Simulation summary

With rev-vdW-DF2, we obtain for atomic Ru adsorbed on Ru(0001) precovered with 9.8 CO per nm² (surface cell area 1.02 nm²) a shortest Ru(adsorbate)–Ru(surface) bond length of 2.66 Å. With RPBE, we obtain for Si at the Rh/TaN coincidence phase boundary, (111) plane of Rh against the N-terminated (0001) plane of WC-type TaN (one impurity atom per 1.00 nm², near-coincidence match of 16:13 surface cells, in-plane rotation 13.9°, misfit accommodated by straining TaN 1.5% and 1.5%) (remark: the same calculation in r2SCAN missed its lab check; an idealized interface, with no sites tried inside the TaN; the fracture surfaces are metastable) a ΔW_sep per solute atom (Rice-Wang), solute on the TaN fracture surface, negative for embrittlement of 0.41 eV. Calculations on the reaction SiH3Cl* → SiH3* + Cl* on Si-terminated NiSi2(111) precovered with 3.3 (EtCp) per nm² (surface cell area 1.54 nm²) with harmonic transition-state theory on rev-vdW-DF2 (remark: this method missed its lab check on clean surfaces' barriers; the layer rearranges into a lower form than its reference; the layer has a lower arrangement that the search missed; the barrier may be too high, as the path starts above the reactants' lowest state; the surface itself rearranges; the search may have missed a lower arrangement of the layer) yield a lg(k_rev/s⁻¹) at 300 °C, site-normalised, unit coverages of -0.1. Calculations on the reaction Si-O + NH3 → Si-NH2 + H-O of one molecule with one Si-O bond in amorphous SiO2 with one OH group to six Si (modelled as Si36O75H6) (at one 1.62 Å bond picked for a low product, with the attacked Si bonded to 4 O, and the leaving O to 2 Si at an angle of 152° to the bond) with PBE0-D3(BJ) on r2SCAN+rVV10 geometries (remark: the glass is a bond-switching model) yield a calculated HOMO–LUMO gap at Γ of the initial molecule-free cell of 8.32 eV, a calculated supercell band gap at Γ with the unreacted molecule nearby of 7.52 eV, a calculated transition-state band gap at Γ of 7.07 eV and a calculated Γ-point band gap of the product supercell of 7.79 eV.